Computed values

formula	space group	case	method	remark	result
4H-SiC	P63mc	Mg on Si's site next to interstitial O, 4H polytype, charge +1, spin 1/2, on the quasi-cubic site of Si, about C1 symmetry, nucleus: Si with 4 C at 1.86 to 1.88 Å, 1.86 Å from the atom with the most spin, the higher in isotropic coupling's size of 2 such	HSE06	the isotropic part lacks core polarization	smallest-magnitude principal value of the ²⁹Si hyperfine tensor 28.8 MHz; intermediate-magnitude principal value of the ²⁹Si hyperfine tensor 30.0 MHz; largest-magnitude principal component of A(²⁹Si) 31.3 MHz
InN	-	cadmium-for-indium substitution	HSE06	a further charge may be stable; this method missed its lab check	highest stable defect charge state 0.00 e; lowest value of q among the stable charge states -1 e